At the r2SCAN+rVV10 level, a surface Hf atom (bonded to 6 O, and to N of the adsorbate; 1.8 Å below the adsorbate-free surface's top heavy atom; one of 2 alike) beside the adsorbed product of the step O-Hf(NMe2)3* + O3 → O-Hf(NMe2)2(NMeCH2-OOOH)* (earlier: Hf(NMe2)4 binds at O-H and loses NMe2 as HNMe2) on hydroxylated monoclinic HfO2(-111), with 2.3 terminal OH and 2.3 bridging OH per nm² (coverage 0.76 per nm²) (remark: the product may have lower forms) shows a minimum Hf–O bond length of 2.08 angstrom, a maximum bond distance r_max(Hf–O) of 2.27 angstrom and an interatomic distance of the Hf-N bond (substrate to adsorbate) of 2.41 angstrom.